First-principles data

Crystal & Space group & System & Method & Remark & Result \\
\hline
TaW$_{2}$Mo$_{2}$ & Cm, No. 8 & +1.12% [010]/[100] shear strain & MS2 & - & density of states within about 0.2 eV of the Fermi level 0.408 states/eV per atom \\
CeMo$_{2}$CSi$_{2}$ & P4/mmm, No. 123 & (110) plane strained biaxially by +1.5%, remaining dimensions unchanged & DFT (PBEsol) & doubtful & density of states within about 0.2 eV of the Fermi level 0.849 states/eV per atom \\
Hf$_{2}$TiVN$_{4}$ & P4mm, No. 99 & - & AM05 & - & density of states within about 0.2 eV of the Fermi level 0.503 states/eV per atom \\
InAuB$_{2}$C$_{2}$ & P$\bar{3}$m1, No. 164 & - & rev-vdW-DF2 & - & density of states within about 0.2 eV of the Fermi level 0.227 states/eV per atom \\
Ga$_{2}$NP & R3m, No. 160 & at a pressure of 9 GPa & BLYP & - & density of states within about 0.2 eV of the Fermi level 0.070 states/eV per atom \\
TaMoTe$_{4}$ & - & 2D sheet, ε$_{biax}$ = +2% in plane & DFT (PBEsol) & - & density of states within about 0.2 eV of the Fermi level 0.760 states/eV per atom \\
PdReS$_{2}$Se$_{2}$ & P3m1, No. 156 & - & DFT-LDA & - & density of states within about 0.2 eV of the Fermi level 0.669 states/eV per atom; spin polarisation near the Fermi level 49.63 %; largest spin moment on one atom 0.614 μB \\
GeSi4C5 & R3m & at 10 GPa & SCAN & - & density of states within about 0.2 eV of the Fermi level 0.137 states/eV per atom \\
AuGaS$_{2}$ & P4/nmm, No. 129 & - & DFT (PBEsol) & doubtful & density of states within about 0.2 eV of the Fermi level 0.239 states/eV per atom \\
hafnium(IV) carbide (HfC) & Fm$\bar{3}$m, No. 225 & at the lattice parameters of TiC & WC+SOC & - & density of states within about 0.2 eV of the Fermi level 0.112 states/eV per atom \\
Ti2HfCN2 & I4/mmm & - & DFT (PBEsol) & - & density of states within about 0.2 eV of the Fermi level 0.365 states/eV per atom \\
Ta$_{7}$Nb & Im$\bar{3}$m, No. 229 & - & DFT (PBEsol) & - & density of states within about 0.2 eV of the Fermi level 1.409 states/eV per atom \\
W$_{2}$TaSi$_{6}$ & C2/m, No. 12 & - & DFT (PBEsol) & - & density of states within about 0.2 eV of the Fermi level 0.238 states/eV per atom \\
Fe$_{2}$PtPd$_{3}$Ni$_{2}$ & Amm2, No. 38 & +1.2% axial strain in the [010] direction & DFT (PBEsol) & - & density of states within about 0.2 eV of the Fermi level 0.831 states/eV per atom; spin polarisation near the Fermi level -60.43 %; largest spin moment on one atom 3.117 μB; energy relative to the unstrained cell 0.894 meV/atom; uniaxial stress, positive in tension 1.922 GPa \\
CaCu5-type LaCu$_{5}$ & - & - & DFT (PBEsol) & - & density of states within about 0.2 eV of the Fermi level 0.658 states/eV per atom \\
RuNbO4 & Cmmm & - & DFT (PBEsol) & - & density of states within about 0.2 eV of the Fermi level 0.686 states/eV per atom; spin polarisation near the Fermi level -14.56 %; largest spin moment on one atom 0.196 μB \\
CoNi2Pd & Cmmm & - & DFT (PBE) & - & density of states within about 0.2 eV of the Fermi level 1.436 states/eV per atom; mean Fermi velocity 2.308 10⁵ m/s; spin polarisation near the Fermi level -78.07 %; largest spin moment on one atom 1.862 μB; Drude plasma energy (mean over directions) 5.896 eV; resistivity times mean free path, ρλ (mean over directions) 6.123 10⁻¹⁶ Ω m² \\
AlAg & R$\bar{3}$m, No. 166 & at the lattice parameters of AlCu & DFT (PBEsol) & - & density of states within about 0.2 eV of the Fermi level 0.320 states/eV per atom \\
TaVWC$_{2}$ & R3m, No. 160 & - & DFT (PBE) & - & density of states within about 0.2 eV of the Fermi level 0.603 states/eV per atom \\
SiGe & P6$_{3}$/mmc, No. 194 & - & DFT (PBEsol) & - & density of states within about 0.2 eV of the Fermi level 0.363 states/eV per atom; mean Fermi velocity 11.16 10⁵ m/s; shear modulus (Hill average) 28.10 GPa; Young's modulus (Hill average) 75.58 GPa; energy relative to the P3m1 structure 260.9 meV/atom; Poisson's ratio (Hill average) 0.345 \\
PtAgCu$_{2}$ & C2/m, No. 12 & - & LDA (VWN) & - & density of states within about 0.2 eV of the Fermi level 0.368 states/eV per atom; mean Fermi velocity 7.052 10⁵ m/s \\
Ni$_{4}$AuAgSn$_{4}$ & Pm, No. 6 & - & WC & - & density of states within about 0.2 eV of the Fermi level 0.356 states/eV per atom \\
Si5Ge4Sn & R3m & +0.8% biaxial strain in the (0001) plane & GFN1-xTB (tight binding) & - & density of states within about 0.2 eV of the Fermi level 0.066 states/eV per atom; energy relative to the unstrained cell 1.249 meV/atom; mean in-plane stress, positive in tension 1.091 GPa \\
TaVC$_{2}$ & P4/mmm, No. 123 & at the lattice parameters of TaNbC$_{2}$ & r2SCAN meta-GGA & - & density of states within about 0.2 eV of the Fermi level 0.547 states/eV per atom; mean Fermi velocity 4.931 10⁵ m/s \\
TiWNi$_{2}$Si$_{4}$ & P2/m, No. 10 & at a pressure of 2 GPa & DFT (PBE) & - & density of states within about 0.2 eV of the Fermi level 0.462 states/eV per atom \\
Pd$_{6}$GeSi$_{2}$ & P$\bar{6}$, No. 174 & -3% biaxial strain parallel to (0001) & DFT (PBEsol) & doubtful: the k-mesh, or the interpolation on it, may be too coarse & density of states within about 0.2 eV of the Fermi level 0.228 states/eV per atom \\
platinum monogermanide (PtGe) & P6$_{3}$mc, No. 186 & - & MS2 & - & density of states within about 0.2 eV of the Fermi level 0.353 states/eV per atom; mean Fermi velocity 8.871 10⁵ m/s \\
Pd2Si & Fm-3m & +1% biaxial strain in the (001) plane & DFT (PBEsol) & - & density of states within about 0.2 eV of the Fermi level 0.484 states/eV per atom; mean Fermi velocity 6.410 10⁵ m/s; energy relative to the unstrained cell -1.658 meV/atom; mean in-plane stress, positive in tension 0.155 GPa \\
Mo2ReS3Se3 & - & sheet, +0.75% biaxial strain in its plane & DFT (PBEsol) & doubtful: the average over energy may be far from the value at the Fermi level itself, and can even change the other way & density of states within about 0.2 eV of the Fermi level 0.663 states/eV per atom \\
GeNb$_{3}$C$_{3}$Sn & P3m1, No. 156 & - & DFT-LDA & - & density of states within about 0.2 eV of the Fermi level 0.498 states/eV per atom \\
Ca$_{2}$BiTaO$_{6}$ & P4/mmm, No. 123 & - & DFT (PBE) & - & density of states within about 0.2 eV of the Fermi level 0.098 states/eV per atom \\
ditungsten nitride (W$_{2}$N) & P4$_{2}$/mnm, No. 136 & - & DFT (PBEsol) & - & density of states within about 0.2 eV of the Fermi level 0.617 states/eV per atom \\